1. pristine Co(0001), surface Co atom (bonded to 9 Co, and to O of the adsorbate; 0.1 Å above the adsorbate-free surface's top heavy atom; one of 3 alike) beside the adsorbed product of the step MoO2Cl2 → MoO2Cl* + Cl*, coverage 1.19 per nm²: r2SCAN on r2SCAN+rVV10 geometries (remark: the product may have lower forms) ground-state partial charge on Co from Bader analysis 0.16 e, final-state Bader charge of Co, including the core-hole charge 0.04 e, Co local magnetic moment (spin part, ground state) 1.88 μB, local spin moment m<sub>s</sub>(Co) with the core hole present 0.53 μB, range (max − min) of Co 2p3/2 shifts over like atoms in the initial-state approximation 0.12 eV